Calculated properties

Crystal; Symmetry; Case; Theory; Result
4H diamond (C); P63/mmc; (0001)-oriented surface, 12.4 Å layer with hydrogen surface passivation; DFT (PBEsol); surface energy γ relative to the bulk crystal and gas-phase H2 -0.994 J/m2
GeZnSnO4; Imma; -; HSE06@PBE; calculated energy gap 1.47 eV
KMo3Te3 (0001); P63/m; t_film = 9.1 Å; SevenNet-0 (machine-learned potential); surface energy σ 0.53 J/m2
AlB3N4; Pm; -; rev-vdW-DF2; "lattice constant a 4.472 angstrom; b-axis lattice constant 2.631 angstrom; unit-cell parameter c 5.221 angstrom"